Computed values

When triclinic CuCdHgAs₂O₈ in P1, #1 is calculated with HSE06, the calculated bandgap is 2.9 eV.